DFT results

- (Y, H) co-doped rutile TiO2 (1 Ti-site Y and 1 interstitial H in 16 f.u.), lowest arrangement found, stress-free, space group P1: HSE06 on r2SCAN+rVV10 geometries (remark: not checked against measurements; the rutile cell can't hold a distortion that may lower it) computed energy band gap 3.48 eV
- bare, unpassivated (110) NiAl, C atom (bonded to H and 2 C; one of 3 alike) of intact adsorbed pyridine, coverage 1.08 per nm²: r2SCAN ΔSCF on r2SCAN+rVV10 geometries (remark: not checked against measurements; a charge-transfer final state, so the main line may lie higher) core-level C 1s binding-energy shift (relative to C bonded to H and 2 C in gaseous pyridine, 1.39 and 1.39 Å from its heavy neighbours, after adding the adsorbate-free surface's work function) -0.76 eV, final-state (screening) part of the C 1s shift (relative to C bonded to H and 2 C in gaseous pyridine, 1.39 and 1.39 Å from its heavy neighbours, after adding the adsorbate-free surface's work function) -2.59 eV